DFT results

Task: estimate the r²SCAN result for Ir$_{3}$NiHf$_{8}$ (space group C222).
Answer: resistivity times mean free path along worst axis 21.5 ×10⁻¹⁶ Ω m²